First-principles data

PBE0-D3(BJ)//ωB97X-D3(BJ) gives the gas-phase oxidative-addition reaction [Rh(acac)(CO)] + HF → [RhH(acac)F(CO)] (acac: acetylacetonate) (remark: the same calculation in ωB97M-V missed its lab check on transition metals' reaction enthalpies; a species has a lower, rearranged form) a reaction enthalpy at 298 K of -43.6 kJ/mol.

binary-encounter-Bethe (BEB) theory on G0W0 levels//ωB97X-D3(BJ) predicts that gaseous GeMe2Br (name: bromodimethylgermanium) (remark: not checked against measurements) has a total electron-impact ionization cross section at 70 eV of 14.7 Å², a total electron-impact ionization cross section at 100 eV of 13.8 Å², a total electron-impact ionization cross section at 200 eV of 10.3 Å², a total electron-impact ionization cross section at 500 eV of 5.81 Å² and a total electron-impact ionization cross section at 1000 eV of 3.46 Å².

DD-r2SCAN gives Re(W) in 2H-WSe2 (M_tot = 0 μ_B at q = +1, M_tot = 1 μ_B at q = 0) a mass-weighted displacement ΔQ between the charge states (+1/0) of 3.20 amu^½ Å and a largest displacement of an atom between the charge states (+1/0) of 0.16 Å.

HSE06 hybrid DFT gives lithium- and tantalum-codoped wurtzite GaN, with 16.7% and 16.7% of cation sites occupied, respectively (no applied stress, one SQS realization with cell contents Ga32Li8Ta8N48) (remark: not checked against measurements) a static permittivity perpendicular to c (at fixed strain) of 11.76 and a static permittivity along c (at fixed strain) of 15.92.

binary-encounter-Bethe (BEB) theory on G0W0 levels//ωB97X-D3(BJ) predicts that gaseous Ir(iPr-amd)(CO)2 (name: dicarbonyl(N,N'-diisopropylacetamidinato)iridium) (remark: not checked against measurements) has an electron-impact ionization rate coefficient (Maxwellian electrons, kT = 2 eV) of 1.6e-15 m³/s, an electron-impact ionization rate coefficient (Maxwellian electrons, kT = 3 eV) of 1e-14 m³/s, an electron-impact ionization rate coefficient (Maxwellian electrons, kT = 5 eV) of 5.8e-14 m³/s and an electron-impact ionization rate coefficient (Maxwellian electrons, kT = 10 eV) of 2.8e-13 m³/s.

LC-ωPBE-D3(BJ)/SMD//B3LYP-D4 gives the reaction H2O2 + Sn(OH)3(OSnF(OH)2) → SnF(OH)2(OOH) + Sn(OH)4 in aqueous solution (1 M undissociated species in pure water, implicit solvent only) (remark: checked against only a few measurements) a Gibbs energy of reaction at 25 °C of 20.2 kJ/mol.

HSE06-D3(BJ)//r2SCAN+rVV10 predicts that the ligand transfer F* + SiHCl3 → Cl* + SiHFCl2, which hands Cl to a top Zn atom (originally bonded to 4 F and 1 O) on fluorinated wurtzite ZnO(10-10), with 11.9 F per nm² (1.34 nm² cell) (remark: r2SCAN+rVV10 missed its lab check on barriers; a higher saddle may lie on the way; a more strongly bound state lies off this path; includes a rearrangement after desorption; the saddle covers only a later part of the step; the surface is metastable, as it has a lower form) has an overall barrier (largest rise from any state to a later one, desorption included) of 0.57 eV.

r2SCAN+rVV10 gives an isolated Zn adatom on Ag(111) (remark: this method missed its lab check on metal adatoms) an adsorption energy from the free atom (negative if bound) of -1.082 eV.

r2SCAN+rVV10//rev-vdW-DF2 gives CH3OH* → CH3* + OH* over Ir(111) precovered with acetylacetonate at 1.9 nm⁻² (1.61 nm² cell, acac: acetylacetonate) (remark: the same calculation in rev-vdW-DF2 missed its lab check on clean surfaces' barriers; the barrier may be too high, as the path starts above the reactants' lowest state; only an estimate, as no saddle converged; the clean surface's cell may differ in width) an energy of the transition state less that on the clean surface, both relative to the gas of -0.22 eV.

DD-PBE0 on HSE06 geometries predicts that V(Al)-N(O) in θ-Al2O3 (charge +1, spin 1/2, on the Al site with 4 O at a mean 1.77 Å and the O site with 3 Al at a mean 1.83 Å, about C1 symmetry, nucleus: O with 1 N at 1.20 Å and 2 Al at 2.00 to 2.07 Å, 1.2 Å from the atom with the most spin) has an isotropic ¹⁷O hyperfine coupling a of -11.0 MHz, an axial ¹⁷O hyperfine coupling b (A∥ = a + 2b) of -33.4 MHz and a net spin on the atom (in its Voronoi cell) of 0.160 electrons.

RPBE on r2SCAN geometries gives Ir migration by the interstitial mechanism in NiSi2 [Fm-3m] (remark: not checked against measurements) a migration barrier (in all three dimensions) of 3.02 eV and a solution energy at the highest saddle (against bulk Ir) of 3.12 eV.

r2SCAN meta-GGA gives an O atom (bonded to 3 In; 2.13 Å from the defect) at an O vacancy holding one H (charge -1; as H on metal; the missing O was bonded to 4 In; nearest metals In at 2.0 Å, In at 2.2 Å, In at 2.3 Å, In at 2.6 Å and Zn at 3.5 Å) in amorphous oxide of In and Zn in the atomic ratio 2:1 (remark: such values missed their lab check; a learned potential made the glass; it may ionize in a larger cell; metals trap two of the electrons, and in HSE06 such forms are almost never as stable as charge +1) a quadrupole coupling C_Q of ¹⁷O of 4.60 MHz and a field-gradient asymmetry η of 0.49.